Simulation summary

A hafnium-site vacancy (V_Hf) in monoclinic hafnium dioxide (space group P21/c, No. 14) (net magnetization 0 μB (q = -2), 1 μB (q = -3), metastable geometry for q = -3) was studied in HSE06 + one-dimensional multiphonon theory (remark: one charge is never the lowest (negative U); the carrier changes its orbital on the way; one vibration describes it poorly; the host also self-traps holes; from an extrapolated curve; other routes probably dominate; such values missed their lab check badly, and real capture can be far faster), where its direct multiphonon capture cross-section at 300 K (hole capture at charge -3) equals 1.3e-16 cm², its direct multiphonon capture cross-section at 150 K (hole capture at charge -3) equals 4.1e-21 cm², its direct multiphonon capture cross-section at 450 K (hole capture at charge -3) equals 3.4e-15 cm², its direct multiphonon capture coefficient at 300 K (hole capture at charge -3) equals 8.3e-10 cm³/s and its activation energy of the capture cross-section near 300 K (hole capture at charge -3) equals 0.26 eV.
Interstitial Ti in 4H-SiC (space group P63mc) (net spin 0 μB at charge +4 and 1 μB at charge +3) was studied in HISS + one-dimensional multiphonon theory with HSE06 coupling (remark: an unsure charge correction; the carrier changes its orbital on the way; the repulsion is overstated; depends on where the coupling is taken; such values missed their lab check badly, and real capture can be far faster), where its direct multiphonon capture cross-section at 300 K (hole capture at charge +3) equals 1.1e-22 cm².
Sb on Ga's site in InGaZnO4 (space group P2/m) (with its cations ordered, net spin 0 μB at charge +2 and 1 μB at charge +1) was studied in r2SCAN + one-dimensional multiphonon theory with HSE06 coupling (remark: one charge is never the lowest (negative U); from an extrapolated curve; other routes probably dominate; such values missed their lab check badly, and real capture can be far faster), where its direct multiphonon capture cross-section at 300 K (hole capture at charge +1) equals 2.5e-23 cm².
Within HISS + one-dimensional multiphonon theory with HSE06 coupling, Ni on Si's site in diamond cubic Si (space group Fd-3m) (net spin 1 μB at charge -1 and 2 μB at charge -2) (remark: the spin is unsure; the carrier changes its orbital on the way; such values missed their lab check badly, and real capture can be far faster) is found to have a direct multiphonon capture cross-section at 300 K (electron capture at charge -1) of 1.4e-17 cm².
Within r2SCAN + one-dimensional multiphonon theory with HSE06 coupling, mercury replacing gallium (Hg_Ga) in β-gallia (space group C2/m, No. 12) (Ga site with O coordination number 6 and average bond distance 2.00 Å, supercell moment 2 μB for charge +1, 1 μB for charge 0) (remark: the host also self-traps holes; from an extrapolated curve; depends on where the coupling is taken; such values missed their lab check badly, and real capture can be far faster) is found to have a direct multiphonon capture cross-section at 300 K (hole capture at charge 0) of 3.8e-15 cm².
Mercury replacing gallium (Hg_Ga) in wurtzite gallium mononitride (space group P63mc, No. 186) (total magnetic moment 1 μB for q = 0 and 0 μB for q = -1) was studied in HISS + one-dimensional multiphonon theory with HSE06 coupling (remark: from an extrapolated curve; near or past the s-wave limit, so it only shows fast capture; such values missed their lab check badly, and real capture can be far faster), where its direct multiphonon capture cross-section at 300 K (hole capture at charge -1) equals 3.5e-14 cm².
Within DD-r2SCAN + one-dimensional multiphonon theory with HSE06 coupling, manganese replacing zinc (Mn_Zn) in wurtzite zinc monoxide (total magnetic moment 4 μB for q = +1 and 5 μB for q = 0) (remark: the carrier changes its orbital on the way; from an extrapolated curve; such values missed their lab check badly, and real capture can be far faster) is found to have a direct multiphonon capture cross-section at 300 K (hole capture at charge 0) of 5.4e-15 cm².
Within r2SCAN + one-dimensional multiphonon theory with HSE06 coupling, an oxygen interstitial (O_i) in α-quartz silicon(IV) oxide (net magnetization 1 μB (q = -1), 0 μB (q = -2), metastable geometry for q = -1) (remark: the repulsion is overstated; depends on where the coupling is taken; such values missed their lab check badly, and real capture can be far faster) is found to have a direct multiphonon capture cross-section at 300 K (electron capture at charge -1) of 1.4e-20 cm².
Within HSE06 + one-dimensional multiphonon theory, a nitrogen–silicon defect pair (N_Ge–Si_Ge) in diamond-cubic germanium (total magnetic moment 1 μB for q = 0 and 0 μB for q = -1) (remark: the carrier changes its orbital on the way; from an extrapolated curve; such values missed their lab check badly, and real capture can be far faster) is found to have a direct multiphonon capture cross-section at 300 K (electron capture at charge 0) of 1.4e-14 cm², a direct multiphonon capture cross-section at 150 K (electron capture at charge 0) of 6e-15 cm², a direct multiphonon capture cross-section at 450 K (electron capture at charge 0) of 1.7e-14 cm², a direct multiphonon capture coefficient at 300 K (electron capture at charge 0) of 3.5e-07 cm³/s and an activation energy of the capture cross-section near 300 K (electron capture at charge 0) of 0.02 eV.
Carbon in an interstitial position (C_i) in 2H-aluminium nitride (net magnetization 2 μB (q = 0), 1 μB (q = -1), metastable geometry for q = 0) was studied in HSE06 + one-dimensional multiphonon theory (remark: the spin is unsure; depends on where the coupling is taken; such values missed their lab check badly, and real capture can be far faster), where its direct multiphonon capture cross-section at 300 K (electron capture at charge 0) equals 1.2e-17 cm², its direct multiphonon capture cross-section at 150 K (electron capture at charge 0) equals 9.2e-18 cm², its direct multiphonon capture cross-section at 450 K (electron capture at charge 0) equals 1.8e-17 cm², its direct multiphonon capture coefficient at 300 K (electron capture at charge 0) equals 2.5e-10 cm³/s and its activation energy of the capture cross-section near 300 K (electron capture at charge 0) equals 0.02 eV.
Within HSE06 + one-dimensional multiphonon theory, Li on In's site in zinc-blende InP (space group F-43m) (net spin 1 μB at charge -1 and 0 μB at charge -2) (remark: from an extrapolated curve; near or past the s-wave limit, so it only shows fast capture; such values missed their lab check badly, and real capture can be far faster) is found to have a direct multiphonon capture cross-section at 300 K (hole capture at charge -2) of 2.3e-12 cm², a direct multiphonon capture cross-section at 150 K (hole capture at charge -2) of 4.3e-12 cm², a direct multiphonon capture cross-section at 450 K (hole capture at charge -2) of 1.5e-12 cm², a direct multiphonon capture coefficient at 300 K (hole capture at charge -2) of 3.3e-05 cm³/s and an activation energy of the capture cross-section near 300 K (hole capture at charge -2) of -0.03 eV.
Within r2SCAN + one-dimensional multiphonon theory with HSE06 coupling, a vacancy of Hf in HfSiO4 (space group I41/amd) (net spin 1 μB at charge -3 and 0 μB at charge -4) (remark: one charge is never the lowest (negative U); less sure for a partly filled level; a real capture probably passes through an excited state; from an extrapolated curve; other routes probably dominate; near or past the s-wave limit, so it only shows fast capture; such values missed their lab check badly, and real capture can be far faster) is found to have a direct multiphonon capture cross-section at 300 K (hole capture at charge -4) of 2e-15 cm².
Within HSE06 + one-dimensional multiphonon theory, S on O's site in α-Al2O3 (space group R-3c) (net spin 1 μB at charge +3 and 0 μB at charge +2, in a metastable form at charge +2) (remark: it has rearranged away from the named sites; one charge is never the lowest (negative U); one vibration describes it poorly; the repulsion is overstated; such values missed their lab check badly, and real capture can be far faster) is found to have a direct multiphonon capture cross-section at 300 K (hole capture at charge +2) of 3.3e-19 cm², a direct multiphonon capture cross-section at 150 K (hole capture at charge +2) of 9.2e-21 cm², a direct multiphonon capture cross-section at 450 K (hole capture at charge +2) of 1.7e-18 cm², a direct multiphonon capture coefficient at 300 K (hole capture at charge +2) of 2.7e-12 cm³/s and an activation energy of the capture cross-section near 300 K (hole capture at charge +2) of 0.12 eV.
Germanium replacing nitrogen (Ge_N) in β-trisilicon tetranitride (space group P63/m, No. 176) (N site with Si coordination number 3 and average bond distance 1.73 Å, supercell moment 0 μB for charge +1, 1 μB for charge 0) was studied in DD-r2SCAN + one-dimensional multiphonon theory with HSE06 coupling (remark: one charge is never the lowest (negative U); other routes probably dominate; depends on where the coupling is taken; such values missed their lab check badly, and real capture can be far faster), where its direct multiphonon capture cross-section at 300 K (electron capture at charge +1) equals 9.1e-18 cm².
Sulfur replacing oxygen (S_O) in rocksalt magnesium monoxide (total magnetic moment 0 μB for q = +4 and 1 μB for q = +3) was studied in r2SCAN + one-dimensional multiphonon theory with HSE06 coupling (remark: one charge is never the lowest (negative U); the spin is unsure; an unsure charge correction; one vibration describes it poorly; one charge would lose its carrier to a band; from an extrapolated curve; other routes probably dominate; such values missed their lab check badly, and real capture can be far faster), where its direct multiphonon capture cross-section at 300 K (electron capture at charge +4) equals 6.8e-23 cm².
Within HSE06 + one-dimensional multiphonon theory, a vacancy of Zr in HfZrO4 (space group Pc) (net spin 1 μB at charge -1 and 0 μB at charge -2) (remark: the carrier changes its orbital on the way; the host also self-traps holes; from an extrapolated curve; near or past the s-wave limit, so it only shows fast capture; such values missed their lab check badly, and real capture can be far faster) is found to have a direct multiphonon capture cross-section at 300 K (hole capture at charge -2) of 1.8e-13 cm², a direct multiphonon capture cross-section at 150 K (hole capture at charge -2) of 3.4e-13 cm², a direct multiphonon capture cross-section at 450 K (hole capture at charge -2) of 1.2e-13 cm², a direct multiphonon capture coefficient at 300 K (hole capture at charge -2) of 1.4e-06 cm³/s and an activation energy of the capture cross-section near 300 K (hole capture at charge -2) of -0.02 eV.
Within HISS + one-dimensional multiphonon theory with HSE06 coupling, Cr on Zr's site in monoclinic ZrO2 (space group P21/c) (net spin 3 μB at charge -1 and 4 μB at charge -2) (remark: one vibration describes it poorly; such values missed their lab check badly, and real capture can be far faster) is found to have a direct multiphonon capture cross-section at 300 K (electron capture at charge -1) of 2.2e-17 cm².